Computed values

| crystal | space group | case | theory | remark | result |
|---|---|---|---|---|---|
| the gas-phase reaction [AlMe2(SH)]2 → 2 AlMe2(SH) | - | - | ωB97M-V//PBE0-D3(BJ) | not checked against measurements | ΔH_diss(298 K) 155.0 kJ mol⁻¹; reaction Gibbs free energy at 298 K and 1 bar 92 kJ mol⁻¹; reaction Gibbs free energy at 500 K and 1 bar 50 kJ mol⁻¹; reaction Gibbs free energy at 700 K and 1 bar 9 kJ mol⁻¹ |
| Ir(111), with a quarter layer of O in fcc hollows (2×2) | - | C atom (in CH3; bonded to 3 H, and to Ir of the surface; one of 2 alike) of reacted InMe3 (split into CH3In (on Ir) and 2 × CH3 (on Ir)), coverage 0.98 per nm² | PBEsol ΔSCF on r2SCAN+rVV10 geometries | its lab check passed, but had no case like this; other products may be lower | C 1s XPS peak position on a Fermi-referenced binding-energy scale calibrated with one measured line 282.94 eV |
| silanol-terminated SiO₂(101) in the α-cristobalite structure, αOH = 4.9 OH/nm² (single silanols only) | - | reaction O-HfBr3* + H2O → O-HfBr2(OH)* + HBr (co-reactant's ligand exchange; following O-H* + HfBr4 → O-HfBr3* + HBr; the grafted Hf is bonded to one O and one OH of the surface), 1.63 nm² slab cell | r2SCAN+rVV10 | this method missed its lab check on barriers | activation barrier from the adsorbed state 1.06 eV; relative energy of the transition state (zero = separated reactants) 0.03 eV; reverse activation energy from the adsorbed products 0.04 eV; ΔE‡_overall, largest rise from any state to a subsequent one, desorption step included 1.29 eV |
| NiSi | Pnma | Cl bound to the Si vacancy, Cl adjacent to 6 Ni | r2SCAN+rVV10 on rescaled r2SCAN geometries | not checked against measurements; the small cell strains the interstitial, raising its energy | ZPE-uncorrected E_bind(Cl_i–vacancy) with attraction taken as positive 4.07 eV; Cl–vacancy binding energy (relative to interstitial Cl, positive for attraction, with r2SCAN ZPE correction) 4.06 eV |
| O₂* → 2 O* on C₂H₅-precovered Ru(101̄5) (5.9 C₂H₅/nm²) | - | simulation cell of 1.35 nm² in the surface plane | harmonic transition-state theory on r2SCAN+rVV10//rev-vdW-DF2 | the same calculation in rev-vdW-DF2 missed its lab check on clean surfaces' barriers; the layer rearranges into a lower form than its reference; the layer has a lower arrangement that the search missed; the layer rearranges into a higher form than its reference, and a lower one may exist; the search may have missed a lower arrangement of the layer | log10 of the reverse rate coefficient in s⁻¹ per surface site at 300 °C, for unit coverages of the reacting species -19.4 |
| SiH₂Cl₂/C54-TiSi₂(111) (Si-terminated) | - | - | optB88-vdW//rev-vdW-DF2 | the same calculation in rev-vdW-DF2 missed its lab check on binding energies; some starts fell apart, so it may be short-lived | harmonic Gibbs free energy of adsorption at 10 Pa and 200 °C 0.76 eV; harmonic Gibbs free energy of adsorption at 10 Pa and 300 °C 1.00 eV; harmonic Gibbs free energy of adsorption at 10 Pa and 400 °C 1.24 eV |
| wurtzite GaN | P6₃mc | Au interstitial migration, path: the lowest for long-range travel within one plane, charge +1 | r²SCAN | not checked against measurements | lowest principal value of the elastic dipole difference, saddle point minus orientation-averaged ground state (positive = expansive) -8.0 eV; middle eigenvalue of ΔP = P_saddle − ⟨P_ground state⟩, with ⟨ ⟩ the average over orientations (positive for lattice expansion) -1.0 eV; highest principal value of the activation elastic dipole tensor (saddle point minus orientation-averaged ground state, positive for expansion) 13.6 eV |
| Ga-doped wurtzite Al₀.₇₅Sc₀.₂₅N with Ga on 8.33% of cation sites | - | zero pressure, one Al₃₂Sc₁₂Ga₄N₄₈ SQS, single-domain state | DFT-LDA | the same calculation in r2SCAN+rVV10 missed its lab check | piezo coefficient d33 16.8 pm/V; piezo coefficient d31 -6.3 pm/V; piezo coefficient d15 -3.0 pm/V; piezoelectric strain coefficient d33,f of a laterally clamped film, along c 9.72 pm/V |
| Cl/Si₀.₅Ge₀.₅(100)-(2×1) at a coverage of 1 Cl per dimer atom | - | one impact of a neutral 25 eV Ar atom, incident along the normal, on a line that passes 0.53 Å from Cl 2.0 Å above the top and 1.22 Å from Ge at the top, slab at 0 K, depths below the host's highest atom, negative above it | r2SCAN molecular dynamics | one trajectory, not a mean | ΔPE at 205.9 fs 12.95 eV; ΔPE at 331.9 fs 12.13 eV |
| monoclinic HfO₂ | P2₁/c | V_O-Sn_Hf, at the O site with 3 Hf neighbors (average distance 2.08 Å), spin moment 1 μB in the -1 charge state and 0 μB in the -2 charge state | DD-r2SCAN | such values missed their lab check | reorganization energy in charge state -1, from the optimized geometry of charge state -2 0.79 eV; Huang–Rhys factor S for relaxation in charge state -1 from the geometry of charge state -2 20; effective vibrational quantum ħΩ at charge -1 along the generalized coordinate Q between charge states -1 and -2 31 meV; reorganization energy in charge state -2, from the optimized geometry of charge state -1 0.75 eV; Huang–Rhys factor S for relaxation in charge state -2 from the geometry of charge state -1 19; effective vibrational quantum ħΩ at charge -2 along the generalized coordinate Q between charge states -1 and -2 29 meV |
| bcc Mo Σ7(321)[1̄11] symmetric tilt GB with W solute | - | boundary loaded with 1.08 solute atoms per nm² | GGA-PBEsol | the same calculation in r2SCAN missed its lab check; the solute's site lies off the boundary plane | segregation energy at the most stable site, relative to the most stable site in bulk Mo (negative = bound) 0.03 eV |
| vacuum-separated Hf₀.₅Zr₀.₅O₂ (100) slab containing 4 cation layers and constructed from the monoclinic structure (space group P21/c) | - | Hf and Zr ordered on alternating planes, unpassivated | r2SCAN+rVV10 | not checked against measurements | diagonal component of the surface stress tensor along the 5.21 Å cell edge (tension positive) 0.67 N/m; surface stress component perpendicular to the 5.21 Å axis (positive in tension) -0.59 N/m; absolute shear surface stress along the 5.21 Å lattice vector 0.00 N/m |
| gaseous GeF | - | name: fluorogermylidyne radical | ωB97M-V without VV10//ωB97X-D3(BJ) | - | molecular dipole moment 1.98 D |
| cubic InAs | F4̄3m | Bi_In defect | r2SCAN+rVV10 with HSE06 band edges | a charge may not be stable; a lower state may be missing; a further charge may be stable; this method missed its lab check | highest stable charge state 2 e |
| tetragonal (P42/nmc) Hf0.5Zr0.5O2 with Ba on 3.12% of the cation sites and compensating vacancies on 1.56% of the O sites | - | stress-free, one quasi-random Zr16Hf15BaO63 cell | HSE06 on r2SCAN+rVV10 geometries | the same calculation in r2SCAN+rVV10 missed its lab check; the tetragonal cell is distorted, and is tetragonal only on average | total energy difference with respect to the polar Pca2_1 polymorph 35.6 meV per formula unit |
| intermediate in the gas-phase exchange of ligands between Nb(CH₃O)₅ and AlH₃ to give NbH(CH₃O)₄ and AlH₂(CH₃O) | - | singlet, both breaking and forming bonds present | PW6B95-D3(BJ)//ωB97X-D3(BJ) | not checked against measurements | enthalpy change from the free reactants at 298 K -171.0 kJ mol⁻¹ |
| the aqueous cleavage of the Si-N bond of Si(NHSiH3)2F-NHSiH3 (a cluster model of silicon nitride) by HF2⁻ | - | 3 further explicit waters, etchant at 1 mol/L, associative path | r2SCAN-D4/SMD//B3LYP-D4 | this method missed its lab check | ΔGRC relative to isolated reactants (T = 25 °C) 15.7 kJ mol⁻¹; Gibbs free energy of the first transition state (Si-F bond formation) relative to the separated reactants at 25 °C 31.8 kJ mol⁻¹; Gibbs energy change from the separated reactants to the first intermediate (adduct) at 25 °C 5.3 kJ mol⁻¹; free energy of the second transition state (2 hydrogen transfers) with respect to the isolated reactants at 25 °C 15.0 kJ mol⁻¹; Gibbs free energy of the second intermediate (adduct) relative to the separated reactants at 25 °C -6.1 kJ mol⁻¹; Gibbs free energy change from the isolated reactants to transition state 3 (silicon–nitrogen bond scission) at 25 °C 6.9 kJ mol⁻¹ |
| gaseous Al(nBu)Cl2 | - | name: butyldichloroaluminium | B2GP-PLYP-D3(BJ)//ωB97X-D3(BJ) | - | vertical IE 10.17 eV; adiabatic IE 9.14 eV |
| Al₂O₃ | - | O PKA, corundum, CN = 4 (Al), 190 atoms, 0 K, one run with E_PKA = 46.9 eV, direction [0.96 -1 0.04 0.74], 29° off a PKA-to-ligand vector, impact parameter b = 0.8 Å to O 2.6 Å ahead | r2SCAN molecular dynamics | - | number of surviving Al vacancies 0.00; number of surviving O vacancies 1; number of displaced atoms remaining (interstitial, off-site or antisite) 2; number of replacement atoms (excluding antisites) 1; final PKA displacement 2.7 Å |
| one B atom in Pt(111) (substitutional site, top surface layer) | - | B moves off-site on relaxation | BEEF-vdW on rescaled rev-vdW-DF2 geometries | the same calculation in rev-vdW-DF2 missed its lab check on pure metals | ΔE_sub (B from BH₃(g) − 3/2 H₂(g), Pt to Pt(s)) -1.02 eV; E_seg (vs. equivalent site 4.6 Å deep, negative when this site is preferred) -0.12 eV |
| gas-phase reaction Mo(iBu)F5 → MoF5 + iBu | - | - | r2SCAN-D4//PBE0-D3(BJ) | - | BDE at 298 K 125.8 kJ mol⁻¹ |
| Si2N2O | Cmc21 | O on N's site next to a vacancy of Si, charge 0, spin 1/2, about C1 symmetry, nucleus: O with 2 Si at 1.62 to 1.64 Å, 3.56 Å from the atom with the most spin | r2SCAN on HSE06 geometries | in a test radical the isotropic part was over 25% off the all-electron value | ¹⁷O A_iso -19.8 MHz; uniaxial hyperfine constant b of the oxygen-17 nucleus (A∥ = a + 2b) -3.04 MHz |
| clean a-InGaZnO₄ slab | - | surface Ga atom (bonded to 4 O, and to N of the adsorbate; 1.9 Å below the adsorbate-free surface's top heavy atom) beside intact adsorbed SiH(NMe2)3, surface coverage 0.86 nm⁻² | PBEsol ΔSCF on r2SCAN+rVV10 geometries | its lab check passed, but had no case like this; one small patch, and a learned potential made the glass; its calibration, in a metal, may not carry over; at best metastable, as a reacted form is lower; a bond of the surface opens | Ga 2p3/2 core-electron binding energy (CEBE) from the adsorbate-free substrate's vacuum level on a scale anchored to one measured line 1122.70 eV |
| isolated neutral Cd–Ir atom pair | - | lowest-energy state found, with respect to the isolated atoms | scalar-relativistic PBE0 | not checked against measurements; lacks spin-orbit coupling, which matters here | E_int at R = 1.1 Å 180.8 eV; E_int at R = 1.2 Å 117.2 eV; E_int at R = 1.3 Å 76.17 eV; E_int at R = 1.4 Å 49.58 eV; E_int at R = 1.5 Å 32.30 eV; E_int at R = 1.6 Å 20.95 eV |
| D022 NbPd₃ | I4/mmm | (101) single crystal, transport along [010], fully diffuse surface scattering (p = 0) | r2SCAN + a Boltzmann size-effect model | not checked against measurements; its bulk resistivity comes from a calculation that missed its lab check | ρ_film (5 nm, 295 K) 20.0 μΩ cm; ρ_film (10 nm, 295 K) 16.0 μΩ cm; ρ_film (20 nm, 295 K) 13.7 μΩ cm |
| amorphous indium gallium oxide with an atomic In:Ga ratio of 1:1 | - | H atom (neighbours In at 1.89 Å (which has 4 O), In at 1.96 Å (5 O); nearest O at 2.55 and 2.56 Å) at interstitial H (charge -1; as H on metal; nearest metals In at 1.9 Å, In at 2.0 Å, Ga at 2.6 Å, In at 2.9 Å and Ga at 3.4 Å) | LAK on r2SCAN geometries | such values missed their lab check, which had only other elements; a learned potential made the glass; usually not the lowest form at this charge; includes a lasting rearrangement of the glass | C_Q(²H) 0.062 MHz; η (EFG) 0.03 |
| gaseous InMe | - | name: methylindium | ωB97M-V//ωB97X-D3(BJ) | more diffuse functions might bind the anion more | proportion of In 5p character in the extra electron's orbital in the optimised anion structure 98 %; rms radius of the added electron's orbital at the anion equilibrium geometry 3.0 Å |
| β-Si₃N₄(0001) substrate with reactive-site densities of 6.0 NH₂/nm² and 6.0 NH/nm² | - | reaction N-SiCl3* + N2H4 → N-SiCl2(NHNH2)* + HCl (co-reactant's ligand exchange; following N-H* + SiCl4 → N-SiCl3* + HCl; the grafted Si is bonded to one NH of the surface), 1.50 nm² slab cell | ωB97M-V//r2SCAN+rVV10 with a CCSD(T) cluster correction | not checked against measurements; other bonds change too | energy of the separated products relative to the separated reactants 0.26 eV; energy of the adsorbed products relative to the separated reactants, before desorption -0.76 eV; E_des (product) 1.01 eV |
| clean (111) surface of copper | - | inhibitor layer of chlorotrimethylsilane (bound by SiMe3Cl → SiC3H9* + Cl*), lateral cell area: 1.48 nm² | rev-vdW-DF2//r2SCAN+rVV10 | r2SCAN+rVV10 missed its lab check on layers' densities and losses; this layer may not form | areal density at saturation (limit: no sites left, or further molecules bound more than 0.5 eV less strongly than the first) 2.0 molecules per nm² |
| HfSiO4 | I41/amd | B on Si's site, charge -1, atom: Si with 4 O at 1.62 to 1.63 Å, 3.6 Å from the defect | PBEsol ΔSCF on r2SCAN geometries | such values missed their lab check; the frozen core may make Si's shifts 10 to 20% too large | ΔBE(Si 2p) vs. defect-free bulk -0.26 eV |
| CsAgCl3 | I4/mmm | r2SCAN structure | r2SCAN with spin–orbit coupling | without dispersion, so weakly bound layers or chains may lie too far apart | product of bulk resistivity and electron mean free path for current along a, with constant mean free path 53.4 ×10⁻¹⁶ Ω m²; resistivity–mean free path product for transport along c, constant-λ approximation 136 ×10⁻¹⁶ Ω m²; ratio λ/⟨σ⟩ of mean free path to direction-averaged conductivity (constant λ) 67.0 ×10⁻¹⁶ Ω m² |
| Si-O bond breaking by H2O, with assistance from H₂SO₄, in the water-solvated Si(OSiH₃)₂F-OSiH₃ cluster model of SiO₂ | - | explicit solvation by 3 extra waters, 1 molar etchant in preassociated form, associative channel, distinct from the lowest channel identified | ωB97M-V/C-PCM//B3LYP-D4 | this method missed its lab check | activation free energy at 25 °C (largest rise from the reactants or any earlier minimum) 76.9 kJ mol⁻¹ |